First-principles data

G0W0+BSE predicts that NaB2NbO6 [R-3] has a binding energy of the first direct exciton of 1.460 eV, an EX (lowest bright state) of 4.701 eV and a refractive index at λ = 589 nm from the Bethe–Salpeter equation of 1.898.